DFT results

gaseous InF3(CO), name: carbonyltrifluoroindium by PBE0-D3(BJ)//ωB97X-D3(BJ) (remark: not checked against measurements) -> vertical IP 12.89 eV, adiabatic ionization energy (rearranged cation) 11.34 eV, VEA 0.79 eV
breaking of the Hf-O bond by H3PO4(aq) in hafnium silicate modeled as the cluster Hf(OH)3-OSi(OH)3, 3 further explicit waters, etchant at 1 mol/L, a path on which the metal first binds the new group by ωB97M-V/SMD//B3LYP-D4 (remark: this method missed its lab check; includes the metal's uptake of water; the metal may hold too few waters; forms with a further bridge, which can be much lower, were left out) -> ΔG of the reactant complex vs. separated reactants (25 °C) -68.9 kJ mol⁻¹, Gibbs energy of activation Δ‡G for TS1 measured from the isolated reactants (formation of the Hf-O bond, 25 °C) -27.3 kJ mol⁻¹, free-energy difference at 25 °C (first intermediate, with the bond intact and a non-water entering group attached to the metal, minus separated reactants) -92.1 kJ mol⁻¹, Gibbs free energy of the second intermediate (bond intact, new non-water ligand on the metal) relative to the separated reactants at 25 °C -61.6 kJ mol⁻¹, relative Gibbs energy of TS3 (Hf-O scission, 25 °C, separated reactants = 0) -34.3 kJ mol⁻¹, Gibbs free energy change from the separated reactants to the product complex at 25 °C -58.3 kJ mol⁻¹
Si(111):F with one F per top Si, etch step (*Si)2SiF2 → the surface without it + SiF2(g) (SiF2 leaving; once the site has reacted with 1 F2), 1.15 nm² cell by RPBE//r2SCAN+rVV10 (remark: r2SCAN+rVV10 missed its lab check on barriers; a lower path may exist; an adsorbed atom starts beneath the surface) -> reaction barrier 1.79 eV
HfZrO4 (Pc), F substitutional on O (FO), polar orthorhombic phase, Hf and Zr in alternate (001) planes, charge 0, spin 1/2, on the O site with 1 Hf and 2 Zr at a mean 2.11 Å, about C1 symmetry, nucleus: Hf with 7 O at 2.05 to 2.25 Å, 3.25 Å from the atom with the most spin by HSE06 -> Voronoi spin population of the atom 0.069 electrons, p-projected spin magnetization within the atom's PAW sphere 0.001 electrons, integrated d spin density inside the atomic PAW sphere 0.055 electrons
gas-phase reaction Ge(NCO)4 → Ge(NCO)3 + NCO by a collision-limit estimate on ωB97M(2)//PBE0-D3(BJ) (remark: not checked against measurements) -> upper-limit estimate of log10(k∞ / s⁻¹) at T = 200 °C -25.8, upper-limit estimate of log10(k∞ / s⁻¹) at T = 300 °C -17.8, upper-limit estimate of log10(k∞ / s⁻¹) at T = 400 °C -12.2
NiAl (Pm-3m), isolated 1.82 nm thick (110) slab, 9 atomic layers, with 8.6 F atoms/nm² adsorbed in an ordered layer on the top face by PBEsol on rescaled r2SCAN geometries -> density of states at the Fermi energy per conductor atom 0.445 states/(eV atom)
the reaction Ru(acac)2(CO)2* → Ru(CH3C(O)CHC(CH2)O)(acac)(CO)2* + H* on Ru(0001) precovered with 13.2 Al per nm², 1.59 nm² cell, acac: acetylacetonate by r2SCAN+rVV10//rev-vdW-DF2 (remark: the same calculation in rev-vdW-DF2 missed its lab check on clean surfaces' barriers; the surface itself rearranges; the search may have missed a lower arrangement of the layer) -> ETS relative to the gas-phase reactant -2.59 eV
otherwise H-covered Ge(110), band of the antisymmetric deformation of SiH3 bonded to Si (2 modes per cell) at the reacting site after the step Si2H6(g) → Si2H5* + H* (at two bonded surface atoms (bare Ge and bare Ge)), 1.4 nm² cell by PBEsol (remark: the product may have lower forms) -> intensity-weighted band centre (harmonic) 879 1/cm
α-cristobalite SiO2(101) with 4.9 single Si-OH groups per nm², etch step (*O)2ZrF2 + HF(g) → (*O)ZrF3···*OH (HF adding across the Zr-O back bond; once the site has reacted with 1 HF; Zr in place of the reacting Si atom; the site also has a dative bond to *OH), 1.63 nm² cell by RPBE//r2SCAN+rVV10 (remark: r2SCAN+rVV10 missed its lab check on barriers) -> activation energy Ea, referenced to the adsorbed state 0.11 eV, transition state energy with respect to the separated reactants -0.02 eV, reverse reaction barrier 0.31 eV
an adlayer of chd on Ru/Si-terminated CsCl-type RuSi(110), 0.97 nm² cell, chd: 1,3-cyclohexadiene by optB88-vdW//rev-vdW-DF2 (remark: not checked against measurements; a forced packing, past saturation) -> integral adsorption energy per adsorbate at 4.1 nm⁻² (negative if bound) -0.41 eV
electron-induced heterolytic cleavage CF3CF2CH3 → CH3CF2CF2⁺ + F⁻ in the gas phase, parent molecule: 1,1,1,2,2-pentafluoropropane by r2SCAN-D4//ωB97X-D3(BJ) (remark: not checked against measurements) -> thermochemical threshold at 0 K 10.55 eV
O/Rh(100) with 27.9 O atoms nm⁻² adsorbed on the originally clean surface, 1.15 nm² cell by rev-vdW-DF2//r2SCAN+rVV10 (remark: a rebuilt layer, which a real surface needn't reach; r2SCAN+rVV10 missed its lab check on level shifts) -> WF 7.15 eV, ΔΦ relative to the unmodified surface 1.77 eV
chlorine–barium neutral-atom pair in isolation, lowest electronic state found, head-on collision, by centre-of-mass energy by scalar-relativistic MP2 (remark: not checked against measurements) -> minimum approach distance at an energy of 1000 eV 0.593 Å, minimum approach distance at an energy of 3000 eV 0.4019 Å
non-crystalline InGaZnO4, Zn atom (with a share of the trapped electrons; neighbours O at 2.02, 2.05 and 2.09 Å; nearest metal Ga at 2.38 Å; 1.51 Å from the defect) at an O vacancy (charge 0; the missing O was bonded to 1 In, 1 Ga and 2 Zn; nearest metals Zn at 1.5 Å, Ga at 2.0 Å, Zn at 2.3 Å, In at 2.9 Å and Ga at 3.3 Å) by r²SCAN (remark: a learned potential made the glass) -> increase in s-electron count within the atomic sphere relative to the same atom without the defect 0.11
4H-SiC, Mn at an interstitial site (Mn_i), in the lowest form on its migration path by HSE06 (remark: not checked against measurements) -> defect relaxation volume in charge state +2 at EF = E_VBM 12.7 Å^3, relaxation volume in charge state +2 with the Fermi level at the conduction band minimum 13.4 Å^3
HCN_ads → CN_ads + H_ads on silicon-terminated NbSi2(10-12) by RPBE//rev-vdW-DF2 (remark: the surface itself rearranges; the barrier may be far too high, as the path may not begin at the reactant's lowest pose) -> activation energy (Ea) relative to the adsorbed reactant state 1.19 eV, ETS relative to the gas-phase reactant -0.17 eV
the reaction HN(CH3)2* → N(CH3)2* + H* on Si-terminated tetragonal WSi2(112) by r2SCAN+rVV10//rev-vdW-DF2 (remark: the same calculation in rev-vdW-DF2 missed its lab check) -> activation energy (Ea) relative to the adsorbed reactant state 1.08 eV, ETS relative to the gas-phase reactant -0.54 eV
gaseous GeCl2Br2, name: dibromodichlorogermane by CCSD(T)//ωB97X-D3(BJ) -> vertical IP 11.10 eV
wurtzite AlN with B on 8.33% of the cation sites, (0001) film at +2% biaxial strain, one quasi-random Al44B4N48 cell by PBEsol (remark: the same calculation in HSE06 missed its lab check) -> theoretical band gap (counting any defect levels) 3.79 eV
Sc-substituted polar orthorhombic ZrO2 with Sc on 6.25% of cation sites and 1.56% of the O sites vacant to compensate it, (001) film at -2% biaxial strain, one quasi-random Zr30Sc2O63 cell, single domain, axis 1 the long one and 3 along the polarization as counted from fluorite by PBEsol (remark: not checked against measurements; functionals disagree widely) -> 33 component of the piezoelectric stress tensor e -0.70 C m⁻²
non-crystalline Al2O3 with 7.2 surface OH groups per square nanometer, reaction O-H* + MoCl5 → O-MoCl4* + HCl at a full inhibitor layer of HCOOH (bound by HCOOH + OH* → CHO2* + H2O; 4.5 per nm²), 1.11 nm² cell by optB88-vdW//r2SCAN+rVV10 (remark: not checked against measurements; an unconfirmed saddle; one patch of a glass that a learned potential made; other bonds change too; the slab has a lower form) -> ETS relative to the separated reactants 0.77 eV, activation energy Ea referenced to the adsorbed state 2.24 eV, TS energy on the inhibited surface relative to that on the uninhibited surface, each at its best site 2.00 eV
monoclinic HfO2, vacancy-Sn pair (VO–SnHf), on the O site with 3 Hf neighbours at a mean 2.08 Å, net spin 0 μB at charge +2 and 1 μB at charge +1, in a metastable form at charge +2 by HISS (remark: one charge is never the lowest (negative U); such barriers missed their lab check, and real ones can be far lower) -> electron capture barrier from Marcus theory (initial charge state +2) 0.20 eV
D022 Al3Ta, averaged over orientations, single crystal with fully diffuse surfaces, D022 structure by RPBE + a Boltzmann size-effect model (remark: not checked against measurements; its bulk resistivity comes from a calculation that missed its lab check) -> line resistivity at 295 K (5 nm CD, aspect ratio 1) 143 μΩ cm, line resistivity at 295 K (10 nm CD, aspect ratio 1) 87.0 μΩ cm, line resistivity at 295 K (20 nm CD, aspect ratio 1) 57.4 μΩ cm, line resistivity at 295 K (50 nm CD, aspect ratio 1) 38.6 μΩ cm
a-GaZnO (Ga:Zn = 1:2), Ga atom (bonded to 4 O; 3.19 Å from the defect) at an O vacancy holding one H (charge +1; as H on metal; the missing O was bonded to 2 Ga and 1 Zn; nearest metals Ga at 1.8 Å, Zn at 1.9 Å, Zn at 2.5 Å, Ga at 3.2 Å and Zn at 3.6 Å) by HSE06 on r2SCAN geometries (remark: such values missed their lab check; a learned potential made the glass; includes a lasting rearrangement of the glass) -> ⁷¹Ga quadrupole coupling constant (C_Q) -26.5 MHz